DFT-r2SCAN predicts that K2TiF6 (P6_3mc, hexagonal) has a dE_g/dP of -0.1 meV/GPa, a calculated V(dE_g/dV) of 0.00 eV, a calculated change in the smallest direct energy gap per unit volumetric strain of 0.00 eV and a bulk modulus of 27.5 GPa.
r2SCAN+U+rVV10 predicts that K4CrBr6 (C2/c) has a distance to the convex hull of 3 meV atom⁻¹ and a theoretical density of 3.29 g/cm3.
r2SCAN+rVV10 gives LiN3O4·2H2O (C2/c, monoclinic) a cell volume per atom of 9 Å3/atom.
DFT-r2SCAN predicts that CaAg6Ga6 (Immm, orthorhombic) has a R at λ = 450 nm of 71 %, a R at λ = 550 nm of 71 %, a R at λ = 633 nm of 74 % and a R at λ = 650 nm of 74 %.